Simulation summary

With DFT-PBEsol, we obtain for yttrium diboride (YB2) (I4/mmm) (lattice parameters set to YC2 values) a DOS within ~0.2 eV of E_F of 0.445 states/eV per atom and a mean Fermi velocity ⟨v_F⟩ of 6.135 10⁵ m/s.